First-principles data

Task: estimate the HSE06 result for ordered In0.0625Al0.9375AsS3 (Cm, #8).
Answer: calculated VBM–CBM gap 1.83 eV

Q: What does r2SCAN give for Hf2Ta3Si4 (Pnma, #62)?
A: The modulus of rigidity (G) is 116 GPa and the elastic modulus (E) is 290 GPa.